Computed values

* ZrTi3Au4 [P4mm], Nb substituting for Zr, 1 in 4: r2SCAN+SOC density of states N(E) averaged over approximately E_F ± 0.4 eV 0.541 states/eV per atom
* CaAl4 [#69]: DFT (PBEsol) bulk modulus K 59 GPa
* ScNi2P2 [#139], neutral V_Ni center, 25 atoms per supercell, pure elements as reference: HSE06 hybrid DFT (remark: doubtful: it includes the strain energy of another functional's geometry) formation enthalpy 0.9 eV
* Zn2Sn2SiGeO10 [#5]: DFT (PBEsol) V/N 13 Å^3/atom
* silver zinc phosphate [#82]: DFT (PBEsol) enthalpy of formation -1.7 eV atom⁻¹
* (100)-oriented ScZn2Ga2 surface [#139], t_film = 5.9 Å: r2SCAN+rVV10 (remark: doubtful) density of states N(E) averaged over approximately E_F ± 0.2 eV 0.785 states/eV per atom
* (110)-oriented dilithium metasilicate surface [#36], t_film = 9.3 Å: revTPSS (remark: doubtful: it includes the strain energy of another functional's geometry) surface energy σ 0.9 J m-2
* Sc2TeS [#194]: r2SCAN meta-GGA enthalpy of formation -1.8 eV atom⁻¹